Calculated properties

Formula, Space group, System, Functional, Result
AlZn2Rh4Hf, P4/mmm, "substitutional cadmium impurity at the aluminum site (Cd_Al), 1-in-4 replacement", r²SCAN, lattice constant a 4.323 Å; lattice constant c 6.139 Å; mean distance from the doped site to its 8 nearest neighbours 2.689 Å; change in volume per atom 1.372 %
AuTi3N, Cmcm, "substitutional carbon impurity at the nitrogen site (C_N), 1-in-6 replacement", r²SCAN, lattice constant a 3.090 Å; lattice constant b 10.96 Å; lattice constant c 8.372 Å; mean distance from the doped site to its 6 nearest neighbours 2.109 Å; change in volume per atom 0.483 %